Compound	Space group	Case	Method	Remark	Result
4H-carborundum	-	Re incorporated on the Si sublattice, 4H polytype, charge 0, spin 1/2, on the hexagonal site of Si, about Cs symmetry, nucleus: Si with 4 C at 1.88 to 1.89 Å, 3.13 Å from the atom with the most spin	DD-PBE0 on HSE06 geometries	a mean over unlike nuclei or directions	Voronoi atomic spin population ρ 0.018 electrons
monoclinic hafnium(IV) oxide	-	O self-interstitial paired with Nb incorporated on the Hf sublattice, charge 0, spin 1/2, about C1 symmetry, nucleus: Nb with 7 O at 1.93 to 2.33 Å, part of the defect, 3.66 Å from the atom with the most spin	DFT-HSE06	this charge is never the stable one	Voronoi atomic spin population ρ -0.001 electrons; integrated d spin density inside the atomic PAW sphere -0.001 electrons
diamond cubic Si	Fd-3m	interstitial Rh, charge +1, spin 1, about Td symmetry, nucleus: Rh with 10 Si at 2.45 to 2.75 Å, part of the defect and with the most spin	PBEsol on HSE06 geometries	not a gapped ground state in this method	Voronoi atomic spin population ρ 0.385 electrons
m-zirconium(IV) oxide	-	Cr incorporated on the Zr sublattice, charge -2, spin 2, about C1 symmetry, nucleus: Cr with 4 O at 1.98 to 2.12 Å, part of the defect and with the most spin	DFT-HSE06	-	Voronoi atomic spin population ρ 3.713 electrons; s-projected spin magnetization within the atom's PAW sphere 0.054 electrons; p-orbital spin population in the atom's PAW sphere 0.026 electrons; integrated d spin density inside the atomic PAW sphere 3.572 electrons
hexagonal lanthanum sesquioxide	-	N incorporated on the O sublattice paired with Ge incorporated on the La sublattice, charge +3, spin 1/2, on the O site with 4 La at a mean 2.39 Å, about C1 symmetry, nucleus: La with 6 O at 2.29 to 2.76 Å and 1 N at 2.71 Å, 2.71 Å from the atom with the most spin	PBEsol on HSE06 geometries	-	Voronoi atomic spin population ρ 0.006 electrons
beta-trisilicon tetranitride	#176	Rh incorporated on the Si sublattice, charge -1, spin 1, about C1 symmetry, nucleus: Si with 4 N at 1.66 to 1.75 Å, 3.07 Å from the atom with the most spin	r²SCAN on HSE06 geometries	-	Voronoi atomic spin population ρ 0.012 electrons
alpha-aluminum(III) oxide	#167	Zn incorporated on the Al sublattice paired with Y incorporated on the Al sublattice, charge +1, spin 1, about C1 symmetry, nucleus: Y with 8 O at 2.07 to 3.03 Å, part of the defect, 3.09 Å from the atom with the most spin	DFT-HSE06	-	Voronoi atomic spin population ρ 0.009 electrons; s-projected spin magnetization within the atom's PAW sphere 0.002 electrons; p-orbital spin population in the atom's PAW sphere 0.014 electrons; integrated d spin density inside the atomic PAW sphere 0.010 electrons; f-projected spin magnetization within the atom's PAW sphere 0.003 electrons
HfZrO4	Pc	Y on Hf's site next to Y on Zr's site, polar orthorhombic phase, Hf and Zr in alternate (001) planes, charge -1, spin 1/2, about C1 symmetry, nucleus: Hf with 7 O at 2.06 to 2.22 Å, 2.12 Å from the atom with the most spin	DFT-HSE06	this charge is never the stable one	Voronoi atomic spin population ρ -0.011 electrons; s-projected spin magnetization within the atom's PAW sphere -0.001 electrons; p-orbital spin population in the atom's PAW sphere -0.001 electrons; integrated d spin density inside the atomic PAW sphere -0.011 electrons
cubic yttrium sesquioxide	-	H in an interstitial position paired with Ca incorporated on the Y sublattice, charge -1, spin 1/2, on the Y site with 6 O at a mean 2.28 Å, about C1 symmetry, nucleus: Y with 6 O at 2.24 to 2.33 Å and 1 H at 2.32 Å, 2.32 Å from the atom with the most spin	PBEsol on HSE06 geometries	this charge is never the stable one	Voronoi atomic spin population ρ -0.001 electrons